Calculated properties

We ran r²SCAN ΔSCF on HSE06 geometries on an O atom (bonded to 2 Zn at 1.85 to 1.87 Å and 1 In at 2.01 Å; 3.8 Å from the defect's centre; at the interface) at an O vacancy with added F (charge +1; 0.8 Å into the amorphous InGaZnO4 from the interface) in a stack of amorphous HfO2 on amorphous InGaZnO4 (remark: atoms' shifts narrowly missed their lab check; one small model of the interface; includes a wider rearrangement of the stack; atoms move off their sites) and found that its defect-induced shift in the O 1s binding energy of the same atom is 0.51 eV.